Calculated properties

At the r²SCAN level, MoIr7 in #187 shows a bulk modulus of 368 GPa.
According to PET-OMat-S (machine-learned potential), Sr2YInTe4 in #10 has a bulk modulus of 32 GPa.
According to r²SCAN, CrTa4NbB6 in #10 (lattice parameters set to CrTa4NbC6 values) has a bulk modulus of 322 GPa.
At the GGA-PBEsol level, Ba2ZnHgO4 in #10 shows a bulk modulus of 53 GPa.